Computed values

Compound; Space group; Case; Method; Remark; Substitution energy [eV]
tetragonal AgGaLa₄; P4/mcc; Ba(La) defect, 1 in 16; DFT-r2SCAN; -; 0.46
triclinic BiInSb₆Te₁₂; P1; Sn(Sb) defect (site 4 of 6), 1 in 12; DFT (LDA); doubtful: it includes the strain energy of another functional's geometry; -0.18